Calculated properties

compound, space group, case, functional, remark, result
CCHCHCC* → CCHCHC* + C* on Rh(211), -, -, harmonic transition-state theory on rev-vdW-DF2, this method missed its lab check on barriers, "log10 of the forward rate constant in s⁻¹ (200 °C) -0.2; log10 of the forward rate constant in s⁻¹ (300 °C) 2.2; log10 of the forward rate constant in s⁻¹ (400 °C) 3.9; log10 of the backward rate constant in s⁻¹ (300 °C, per site at unit coverages) -0.7"
subsurface interstitial O under the Al/Ni-terminated NiAl(110) surface, -, "the most weakly bound atom of an adsorbed layer of 10.0 O atoms/nm² (7 per cell), with the others left on the surface, most stable site up to 2.15 Å deep", r2SCAN+rVV10 on rescaled rev-vdW-DF2 geometries, the same calculation in rev-vdW-DF2 missed its lab check on pure metals, energy relative to O on the surface 0.88 eV
"wurtzite AlN alloyed with Zn and Hf at 12.5% and 12.5% of the cation sites, respectively", -, "unstressed, disorder represented by a single Al₃₆Zn₆Hf₆N₄₈ quasirandom cell", HSE06, the same calculation in r2SCAN+rVV10 missed its lab check, electromechanical coupling kt² 13.2 %
SiHF₃* → SiF₃* + H* on Mo(111), -, -, rev-vdW-DF2, not checked against measurements, reaction energy (each species adsorbed separately) -1.92 eV
wurtzite GaN with Ca on 25% of the cation sites and Si on 25% of the cation sites, -, "stress-free, one quasi-random Ga24Ca12Si12N48 cell", LDA, the same calculation in r2SCAN+rVV10 missed its lab check, optical permittivity perpendicular to c 5.62; optical permittivity along c 5.65
boron at the [1-10] tilt Σ3 (112) symmetric coincidence-site-lattice grain boundary in BCC W, -, solute coverage of one atom per 0.74 nm², r²SCAN, not checked against measurements, free-surface segregation energy from an interstitial site in bulk W (negative if bound) (solute at its most stable site on either fracture surface) -2.78 eV
aqueous cleavage of the Sb-O bond of Sb(OH)2-OSb(OH)2 (a cluster model of the native oxide of a III-V compound of Sb) by H2O2 (keeping its O-O bond), -, "with 3 extra explicit water molecules and 1 M etchant, via an associative route", r2SCAN-D4/SMD//B3LYP-D4, this method missed its lab check, "Gibbs energy of the reactant complex relative to the separated reactants (25 °C) 8.6 kJ/mol; Gibbs energy of the first transition state relative to the separated reactants (Sb-O forms and 2 H transfers, 25 °C) 49.5 kJ/mol; Gibbs energy of the intermediate relative to the separated reactants (adduct, 25 °C) 16.6 kJ/mol; Gibbs energy of the product complex relative to the separated reactants (25 °C) 15.3 kJ/mol"
free-standing cubic (P-43m) HfO₂(111) slab with 8 cation layers, -, "clean surface, symmetry-constrained", r2SCAN+rVV10, not checked against measurements; keeps its phase only while its symmetry is held, mean bond length in cation layer 7 (counted from the face with the higher vacuum level) 2.163 Å; mean bond length in cation layer 8 (counted from the face with the higher vacuum level) 2.170 Å
Re2Al, I4/mmm, Al vacancy, PBEsol, the same calculation in r2SCAN missed its lab check on diffusion in compounds, effective formation energy (stoichiometric crystal at 300 °C) 2.97 eV
"Te-doped 3C-SiC (F-43m, 7.6×10²⁰ cm⁻³, 1.56% of C sites substituted)", -, "periodic dopants in charge state q = 0, undoped lattice parameters from r2SCAN, w/o SOC", HSE06 on r2SCAN geometries, this method missed its lab check; the Fermi level is uncertain, Fermi level above the valence band edge 2.552 eV
Ni₂Si, Pnma, "silicon interstitial (Siᵢ), two Si atoms sharing one Si site, pair axis roughly ∥ ⟨201⟩", PBEsol + dilute-defect thermodynamics with r2SCAN vibrations, not checked against measurements, log10 of the equilibrium concentration per lattice site at 400 °C (stoichiometric crystal) -32.7; log10 of the equilibrium concentration per lattice site at 400 °C (0.2 at.% excess Ni) -35.8; log10 of the equilibrium concentration per lattice site at 400 °C (0.2 at.% excess Si) -23.9
"Si(100)-(2×1) with every dimer capped by one OH and one H, the OH groups aligned on one side of the row", -, "O atom (in Cl2MoO2; bonded to Mo) of reacted MoO2Cl2 (inserted into a surface Si-Si bond), adsorbed at an areal density of 0.85/nm²", PBEsol ΔSCF on r2SCAN+rVV10 geometries, "not checked against measurements; other products may be lower; less sure, as electrons probably drifted into a level that the hole pulls down", core-level O 1s binding-energy shift (relative to O bonded to Mo in gaseous MoO2Cl2) -3.04 eV
"amorphous Si₃N₄ film surface with NH₂ and NH site densities of 4.3 and 4.3 nm⁻², respectively", -, "reaction N-H* + MoCp2H2 → N-MoH(C5H5)2* + H2 (MoCp2H2 = bis(cyclopentadienyl)dihydridomolybdenum) at a full inhibitor layer of acetylacetone (enol) (bound by Hacac + NH2* → C5H7O2* + NH3; 3.4 per nm²), lateral cell area: 1.16 nm²", rev-vdW-DF2//r2SCAN+rVV10, "not checked against measurements; from a constrained structure, not a true saddle; its edge-sharing tetrahedra may be unusually reactive; its electronic state is in doubt; one patch of a glass that a learned potential made; the slab has a lower form", "transition-state energy (relative to the separated reactants) 6.01 eV; activation barrier (from the adsorbed state) 6.61 eV; shift of the transition-state energy by the inhibitor (inhibited less uninhibited surface, each at its best site) 4.18 eV"
c-C5H5(a) → c-[CCHCHCHCH](a) + H(a) on Ni(111), -, -, harmonic transition-state theory on RPBE//rev-vdW-DF2, -, "log10 of the forward rate constant in s⁻¹ (200 °C) 1.2; log10 of the forward rate constant in s⁻¹ (300 °C) 3.4; log10 of the forward rate constant in s⁻¹ (400 °C) 4.9; log10 of the backward rate constant in s⁻¹ (300 °C, per site at unit coverages) 9.0"
InGaZnO₄, P2/m, "gallium interstitial (Gaᵢ), +3 charge state, Ga and Zn arranged in ordered rows", r²SCAN, "metastable, as the same atoms form a lower defect", Bader charge of Ga (one atom 1.3 Å from the defect's centre) 1.92 e; Bader charge of Zn (one atom 1.3 Å from the defect's centre) 1.22 e; Bader charge of O (mean over 2 atoms 1.5 Å from the defect's centre) -1.29 e; Bader charge of O (one atom 2.1 Å from the defect's centre) -1.30 e; Bader charge of O (one atom 2.7 Å from the defect's centre) -1.31 e; Bader charge of Ga (one atom 2.8 Å from the defect's centre) 1.93 e
tetragonal BaTiO₃, -, "chlorine-for-oxygen substitution (Cl_O), 1b site, CN = 2 (Ti), d_avg = 2.05 Å", DD-RSH-CAM, the perfect host is probably unstable at 0 K; a further charge may be stable; this method missed its lab check, highest stable charge 1 e; lowest stable charge 0.00 e
clean (0001) facet of Ru, -, "reaction Ru(tmm)(CO)3 → Ru(tmm)(CO)2* + CO* (Ru(tmm)(CO)3 = tricarbonyl(trimethylenemethane)ruthenium) at a full inhibitor layer of methanesulfonic acid (bound by MeSO3H → CH3SO3* + ½ H2; 5.7 per nm²), less one molecule per cell,, 1.57 nm² supercell, gas pressure 10 Pa", transition-state theory on optB88-vdW//r2SCAN+rVV10, "not checked against measurements; a structure isn't fully relaxed; a surface atom is drawn up, over an unknown barrier; from a constrained structure, not a true saddle; the inhibitors move aside, over an unknown barrier; with estimated vibrations", log10 of the rate constant of the reaction from the adsorbed state in s⁻¹ (250 °C) -22.3
gaseous ZnMe2(py), -, name: dimethyl(pyridine)zinc, ωB97M-V//ωB97X-D3(BJ), -, C 2p share of the orbital emptied by vertical ionization 86 %; C 2s share of the orbital emptied by vertical ionization 7 %; share of the orbital emptied by vertical ionization that lies outside the free atoms' occupied shells 4 %; root-mean-square radius of the orbital emptied by vertical ionization 2.0 Å
gas-phase reaction Al(MeCp)(CH3)2 → AlH(CH3)2 + cyclo[C(CH2)CHCHCHCH], -, -, PBE0-D3(BJ), the same calculation in ωB97M-V missed its lab check, reaction enthalpy at 298 K 208.9 kJ/mol; reaction entropy at 298 K and 1 bar 168 J/(mol K)
the gas-phase dissociation MnMe(CO)3 → Mn(CO)3 + CH3, -, -, PBE0-D3(BJ)//ωB97X-D3(BJ), not checked against measurements; the double hybrid and the other functionals disagree; a ground state's spin is unsure, bond dissociation energy at 0 K 1.86 eV
"H-covered Si(001)-2×1, strained by +3.0% in its plane", -, "reaction Sn (second layer) + Si (top layer) → Sn (top layer) + Si (second layer) (direct exchange between the top two layers; the two bonded atoms swap places directly, with no adatom or vacancy to help), 2.51 nm² cell", r2SCAN+rVV10, not checked against measurements, reaction energy 0.16 eV
(101)-oriented α-cristobalite SiO₂ with a single-silanol surface concentration of 4.9 × 10¹⁴ cm⁻², -, "Cl atom (in C2H5Cl3Ta; bonded to Ta; accepting an H bond from O; one of 3 alike) of the adsorbed product of the step O-TaCl4* + BEt3 → O-TaEtCl3* + BEt2Cl (earlier: TaCl5 binds at O-H and loses Cl as HCl), adsorbed at an areal density of 0.61/nm²", r2SCAN ΔSCF on r2SCAN+rVV10 geometries, not checked against measurements; the product may have lower forms, "core-level Cl 2p3/2 binding-energy shift (relative to Cl bonded to Ta in gaseous TaCl5, the mean over its unlike such atoms) -1.03 eV; initial-state part of the Cl 2p3/2 shift (relative to Cl bonded to Ta in gaseous TaCl5, the mean over its unlike such atoms) -0.44 eV; final-state (screening) part of the Cl 2p3/2 shift (relative to Cl bonded to Ta in gaseous TaCl5, the mean over its unlike such atoms) -0.59 eV"
gas-phase dissociative ionization e⁻ + IrCp(CO)(py) → Ir(CO)(py) + Cp⁺ + 2 e⁻, -, py: pyridine, B2GP-PLYP-D3(BJ)//ωB97X-D3(BJ), not checked against measurements, thermochemical threshold energy at 0 K 11.48 eV
gaseous [Sb(OH)3]2, -, -, PBE0-D3(BJ), -, dipole moment 3.34 D; HOMO energy -7.47 eV; theoretical HOMO-LUMO gap 6.52 eV; zero-point energy 218.9 kJ/mol; standard entropy at 298 K 481 J/(mol K); harmonic wavenumber of the strongest infrared band 3594 cm-1
m-ZrO₂, -, "nitrogen in an interstitial position (Nᵢ), charge -2, spin 1/2, about C1 symmetry, nucleus: O with 4 Zr at 2.14 to 2.28 Å, 2.89 Å from the atom with the most spin", HSE06, this charge is never the stable one, net p spin on the atom (in its PAW sphere) 0.006 electrons
first transition state in the aqueous cleavage of the Si-Si bond of Si(SiH3)2(OH)-SiH3 (a cluster model of silicon) by HF2⁻, -, "2 further explicit waters, etchant at 1 mol/L, associative path; at this point: Si-F forms and 2 H transfers", B3LYP-D4/C-PCM, -, Si-Si distance (bond to the leaving group) 2.358 Å; magnitude of the imaginary frequency 320 cm-1; Si-F distance (forming bond) 2.686 Å; angle between the forming bond and the bond to the leaving group 81 degrees
a shorted capacitor of polar (Pca21) Hf0.5Zr0.5O2 (001) between Co-ended CoSi2(001) electrodes, -, "8 cation planes thick, ordered alloy, fluorite-type CoSi2 strained to fit the film, abrupt single-domain model, polarization counted from cubic fluorite, polarized from bottom to top, with one O moved from the film's outermost layer into the electrode at the top interface, one per 53 Å², neutral cell, planes counted from the interface that the polarization points away from", r2SCAN+rVV10, not checked against measurements; the electrode is strained by up to 5.1%, defect-induced band shift relative to the Fermi level in cation plane 7 -0.18 eV; defect-induced band shift relative to the Fermi level in cation plane 8 -0.05 eV
additional Co atom in F-doped silica glass (SiOF) with 7% F, -, "0 charge state, average over supercells", HSE06 on r2SCAN geometries, not checked against measurements; the glass is a bond-switching model, barrier to migrate 10 Å from its lowest site 1.17 eV
OSG (SiCOH) with a Si-CH₂-Si to Si-O-Si ratio of 1:3 (Si₃₂C₁₆O₄₈H₃₂ cell), -, "reaction Si-C + H2 → Si-H + H-C of one molecule with one Si-C bond, scissile bond of 1.86 Å chosen to give a low-energy transition structure, attacked Si center bearing 1 O and 3 C, departing C bearing 2 H and 2 Si, angled 99°, 107° and 132° from that bond", transition-state theory on r2SCAN+rVV10, not checked against measurements; the glass is a bond-switching model; other bonds change too; may be several orders of magnitude too high; no tunnelling or back reaction, "log10 of the rate constant in s⁻¹ (once the molecule is beside the bond, 25 °C) -33.2; log10 of the rate per bond in s⁻¹ (in equilibrium with the gas at 1 bar, 25 °C) -39.6"
an isolated pair of neutral Li and Se atoms, -, "lowest electronic state found, head-on collision, by centre-of-mass energy", scalar-relativistic Hartree-Fock, not checked against measurements, distance of closest approach (at 1 eV) 1.636 Å; distance of closest approach (at 3 eV) 1.494 Å; distance of closest approach (at 10 eV) 1.242 Å; distance of closest approach (at 30 eV) 0.949 Å; distance of closest approach (at 100 eV) 0.671 Å; distance of closest approach (at 300 eV) 0.4694 Å
"amorphous In–Zn mixed oxide, In:Zn = 1:5 in at.%", -, -, HSE06, a learned potential made the glass, share of the highest filled state on In 1 %; share of the highest filled state on Zn 19 %; share of the highest filled state on O 80 %
isolated Al⁰–Hg⁰ atom pair, -, "lowest-energy state found, classical scattering from the repulsive branch, as a function of c.m. collision energy", scalar-relativistic LDA, not checked against measurements, momentum-transfer cross section (at 100 eV) 4.06 Å²; momentum-transfer cross section (at 300 eV) 2.50 Å²; momentum-transfer cross section (at 1000 eV) 1.29 Å²; momentum-transfer cross section (at 3000 eV) 0.650 Å²